Computed values

With the study of a defect (r2SCAN+rVV10, against HSE06's band edges), we obtain for the Fᵢ defect in t-Te a defect formation energy for a midgap Fermi level, minimized over the allowed atomic chemical potentials of 1.10 eV and an energy to form the interstitial from its elemental reservoir at a mid-gap Fermi level of -1.73 eV.

Calculations on the Nb_Si defect in 8H-CSi with the study of a defect in HSE06 (with r2SCAN's lattice and size correction) yield a min(ET − EV, EC − ET) for the deepest defect level in HSE06 of 0.50 eV and an EC − ED for Nb (HSE06) of 0.50 eV.

With r2SCAN+rVV10, we obtain for F₇HfSm [P2₁] (remark: 4f moments left out) a net magnetization of 0.00 μB/atom.

With r²SCAN, we obtain for Ba₅CrN₅ [C2/m] a formation enthalpy of -0.93 eV per atom.

Calculations on PtRaSi₃ [I4mm] with r²SCAN yield a calculated electronic band gap of 0.00 eV.

With r2SCAN+rVV10, we obtain for HgOSc₃ [Pm3̄m] a shear modulus of 85 GPa and a modulus of elasticity of 205 GPa.

With r2SCAN+rVV10, we obtain for an Al₂AuSc(132) slab [Cmcm] a surface formation energy of 1.59 J m-2.

With r²SCAN, we obtain for V5Mn4Os [P4/mmm] (no spin) a V/N of 12.0 Å³ per atom.

With r²SCAN, we obtain for Ir₃Th [Pm3̄m] a V/N of 17.6 Å³ per atom.

Experiment gives Co3Hf (C15, Fd-3m) a saturation moment per atom of 0.09 μB. With r²SCAN, we obtain for Co₃Hf [Pm3̄m] a net magnetization of 0.70 μB/atom.

With r²SCAN, we obtain for a neutral Th vacancy in ThPdAl [P-62m] a vacancy-induced change in total magnetic moment of 0.00 Bohr magnetons.

With r²SCAN, we obtain for an Ag₁₆B₈BiGa₇S₃₂(110) slab [I4̄] a surface formation energy of 0.29 J m-2.

With RPBE, we obtain for a N₄Sc₃Ti(201) slab [Cmmm] a DFT-RPBE adsorption energy E_ads of H of 0.31 eV, a DFT-RPBE adsorption energy E_ads of N of 1.34 eV and a RPBE adsorption energy of H relative to that of N of -1.032 eV.

With r²SCAN, we obtain for a HfO₄V(010) slab [P2/c] a surface formation energy of 0.99 J m-2.

Calculations on a Be₁₂Mo(110) slab [I4/mmm] with r²SCAN yield a work function Φ of 4.90 eV.

With r²SCAN, we obtain for Cu₃Ni₇ [R3̄m] a calculated electronic band gap of 0.00 eV.

With r²SCAN, we obtain for a D8m Si₃W₅(211) slab a work function Φ of 4.59 eV.

With r²SCAN, we obtain for Ni₆SnY₁₂ [Im3̄] a shear modulus of 29 GPa and a modulus of elasticity of 76 GPa.

With r2SCAN+rVV10, we obtain for an In₃Ir₂Sc₃(202̄1) slab [P6̄2m] a surface formation energy of 1.54 J m-2.

Calculations on NaCd2InTe4 [I-42m] with DD-r2SCANH with spin-orbit coupling yield a calculated electronic band gap of 1.89 eV.

With r²SCAN, we obtain for a CSiTa₃(130) slab [Cmcm] a fluorine adsorption energy calculated with the r²SCAN functional of -1.572 eV.

Calculations on an OZr₂(120) slab [Pbcn] with r²SCAN yield a surface formation energy of 1.99 J m-2.

Calculations on AuCu₇P₁₆ [P1] with r²SCAN yield a V/N of 16.3 Å³ per atom.

With r2SCAN+rVV10, we obtain for a MgTe₅Zn₄(312) slab [I4̄] (against: ZnTe) an ionisation energy I at the semilocal level of 5.53 eV and an electron affinity (semilocal DFT) of 3.47 eV.